DFT results

1. parallel bilayer of MoS2 with its upper layer shifted 1/6 of the cell's long diagonal from AbA AbA stacking, at -1% biaxial strain, sites lettered from the bottom, anions in capitals, AbA BcB is at 1/3: r2SCAN+rVV10 (remark: not checked against measurements) total energy referenced to the AbA BcB-stacked structure 41.46 meV per unit cell, perpendicular distance between facing atomic planes of neighbouring layers 3.462 Å, electrostatic potential jump from the vacuum below to the vacuum above -8.7 mV
2. gaseous TiCp2, name: bis(cyclopentadienyl)titanium: ωB97M-V without VV10//ωB97X-D3(BJ) (remark: not checked against measurements) mean static electronic polarizability volume α′ 19.5 Å3